According to r2SCAN on PBEsol geometries, randomly placed interstitial C atoms in Ti (space group P63/mmc) (3.1 per 100 lattice sites) has an approximate percentage of the projected density of states at E_F on Ti atoms of 100 % and an approximate percentage of the projected density of states at E_F on C atoms of 0.0 %. According to r2SCAN on PBEsol geometries, antisite disorder in NbSi2 (niobium disilicide) (space group P6222) (degree of long-range order η = 0.90, 1 for perfect order, 0 for a random alloy) has an approximate percentage of the projected density of states at E_F on Nb atoms of 83 % and an approximate percentage of the projected density of states at E_F on Si atoms of 17 %. According to r2SCAN on PBEsol geometries, randomly placed Zr atoms on Al sites in ZrAl (space group Cmcm) (6.2 defects per 100 lattice sites, i.e. 12% of the Al sublattice) has an approximate percentage of the projected density of states at E_F on Zr atoms of 95 % and an approximate percentage of the projected density of states at E_F on Al atoms of 5 %. According to r2SCAN on PBEsol geometries, randomly placed Zr vacancies in ZrN (zirconium nitride) (space group Fm-3m) (2.9 defects per 100 lattice sites, i.e. 6% of the Zr sublattice) has an approximate percentage of the projected density of states at E_F on Zr atoms of 82 % and an approximate percentage of the projected density of states at E_F on N atoms of 18 %.